compound & system & method & remark & result \\
\hline
NH3 on H-terminated Si(111), all top-layer Si dangling bonds capped by H & not dissociated, surface concentration 0.87E14 cm-2 & r2SCAN+rVV10 & - & net Bader charge on the adsorbate 0.01 e; vacuum level shift on adsorption -0.45 eV \\
SiCl4 on bare CoSi2(111) terminated by a Si-Co-Si trilayer & not dissociated, surface concentration 0.91E14 cm-2 & r2SCAN+rVV10 & at best metastable, as a reacted form is lower in r2SCAN+rVV10 & net Bader charge on the adsorbate -0.04 e; work function change on adsorption -0.11 eV \\
Zr(NMe2)4 adsorbed on α-cristobalite SiO2(101) with 4.9 Si-CH3 per nm² & not dissociated, surface concentration 0.61E14 cm-2 & r2SCAN+rVV10 & - & net Bader charge on the adsorbate 0.01 e; vacuum level shift on adsorption -0.03 eV \\
hydroxylated monoclinic HfO2(-111) (2.3 terminal OH and 2.3 bridging OH per nm²) with adsorbed TiCl4 & not dissociated, surface concentration 0.76E14 cm-2 & r2SCAN+rVV10 & a bond of the surface opens & net Bader charge on the adsorbate -0.35 e; vacuum level shift on adsorption 0.46 eV \\